Simulation summary

amorphous Ga2O3, Ga atom (bonded to 4 O; 3.78 Å from the defect) at an O vacancy (charge +2; the missing O was bonded to 2 Ga; nearest metals Ga at 2.5 Å, Ga at 2.9 Å, Ga at 3.2 Å, Ga at 3.4 Å and Ga at 3.6 Å) | r2SCAN meta-GGA (remark: not checked against measurements; a learned potential made the glass; includes a lasting rearrangement of the glass; without the cell's charged background, about 0.2 eV higher per unit of positive charge; with the core hole its sign may differ) | initial-state gallium 1s core-electron binding energy minus its mean value in the film without defects: -0.38 eV | initial-state gallium 1s core-electron binding energy minus that of the same atom without the defect: -0.07 eV